[DFT-PBE] trigonal ScMg5Pt6Sn3 [P31m]: E_f = -0.78 eV/atom
[r2SCAN+U] tetragonal SrMnCl4 [I41/a]: E_f = -2.22 eV/atom
[r2SCAN+rVV10] monoclinic KB3O5 [C2/c]: E_f = -2.59 eV/atom; vs observed: K2B6O10 (phase not stated): formation enthalpy -1107.4 kcal/mol, or -2.6679 eV/atom (polycrystal, 298 K, solution calorimetry)
[DFT-PBE] B1 NaI: E_f = -1.28 eV/atom; vs observed: formation enthalpy -287.8 kJ/mol (298 K)
[DFT-r2SCAN] trigonal Cs2Ta4O11 [P3m1]: E_f = -2.92 eV/atom
[r2SCAN+rVV10] RbMoS2 [C2/c]: E_f = -0.95 eV/atom
[DFT-r2SCAN] tetragonal TaCo2Ni7 [P4/nmm]: E_f = -0.11 eV/atom
[r2SCAN+rVV10] rhombohedral Sr2EuBiO6 [R-3]: E_f = -2.53 eV/atom
[r2SCAN+U] orthorhombic Fe3O4 [I212121]: E_f = -1.63 eV/atom; vs observed: Fe3O4 (cubic, Fd-3m): formation enthalpy -1117 kJ/mol (293 K)
[DFT-PBE] 2H-WTe2 [P63/mmc]: E_f = -0.07 eV/atom; vs observed: WTe2 (Pmn21): formation enthalpy -38 kJ/mol (single crystal, 298.15 K, fluorine combustion calorimetry)
[r2SCAN+U] tetragonal CsCoFeO4 [I-4]: E_f = -1.41 eV/atom
[DFT-r2SCAN] rhombohedral Li4PtSn3 [R-3m]: E_f = -0.41 eV/atom